According to LDA, the LiBaGaP$_{2}$ (1 0 0) surface (C2/m, #12) (10.8 Å film) has an EA of 3.08 eV.
At the r2SCAN+D3(BJ) level, an atomically thin sheet of HfSnSSe$_{3}$ (Pm, #6) (2 layers) shows an EA of 6.16 eV.
According to N12, the Mg$_{2}$CdHgSe$_{4}$ (11$\bar{2}$0) surface (P3m1, #156) (4.3 Å film) has an EA of 3.39 eV.
According to LDA, an atomically thin sheet of CoCl$_{3}$ has an EA of 5.65 eV.
According to r2SCAN+rVV10, the Rb$_{2}$MnHgCl$_{6}$ (1 0 0) surface (Fm$\bar{3}$m, #225) (7.2 Å film) (remark: not the ground state; doubtful: the run may have ended in a false, metastable or unconverged electronic or spin state) has an EA of 5.47 eV.
At the N12-SX level, the (110) surface of CaYIr (F-43m) (16.6 Å film) shows an EA of 2.75 eV.
According to r2SCAN+D3(BJ), a sheet of SbAsTe3 (Pnma) (1 layer) has an EA of 4.06 eV.
According to r2SCAN+rVV10, the Pb$_{4}$SnSeTe$_{4}$ (11$\bar{2}$0) surface (R$\bar{3}$m, #166) (9.0 Å film) has an EA of 3.78 eV.